Within r²SCAN+rVV10, Sb₂Si₃O₉ (P6₃/m, #176) is found to have a compression modulus of 51 GPa.
C₂₀H₁₃ClS (P-1, #2) was studied in r²SCAN+rVV10, where its mean Bader atomic volume of carbon equals 10.9 Å3, its mean Bader atomic volume of hydrogen equals 6.5 Å3, its mean Bader atomic volume of sulfur equals 23.3 Å3 and its mean Bader atomic volume of chlorine equals 30.5 Å3.
NiAs-type TiSb (P63/mmc) was studied in r2SCAN, where its real permittivity ε′ at 633 nm equals 9.6 and its imaginary part of the dielectric function at 633 nm equals 17.
Within r2SCAN, the chromium manganese gallium carbide CrMn₃Ga₂C₂ (P3m1, #156) is found to have a Cr 3d PDOS per atom integrated over occupied states of 5.1, a mean energy of the filled chromium 3d states measured from the Fermi level of -2.53 eV, a Mn 3d PDOS per atom integrated over occupied states of 5.6, a mean energy of the filled manganese 3d states measured from the Fermi level of -2.94 eV, a Ga 4s PDOS per atom integrated over occupied states of 1.2 and a mean energy of the filled gallium 4s states measured from the Fermi level of -6.81 eV.
the titanium niobium nitride Ti₄NbN₂ (R-3m, #166) was studied in r2SCAN, where its interband ε_2 averaged over 800–2500 nm equals 41.
intermetallic RhAu₅Zn₈ (I-4, #82) was studied in r2SCAN, where its width of the hyperbolic region equals 0.00 eV and its interband ε_2 averaged over 800–2500 nm equals 59.
La3Pt2Ga3 (P-62m) was studied in r2SCAN, where its intensity reflection coefficient at 450 nm equals 45 %, its intensity reflection coefficient at 550 nm equals 60 %, its intensity reflection coefficient at 633 nm equals 66 % and its intensity reflection coefficient at 650 nm equals 66 %.
Ag2Au3In (Pmmn) was studied in r2SCAN, where its NN Au–In separation equals 2.88 angstrom and its NN Ag–Au separation equals 2.89 angstrom.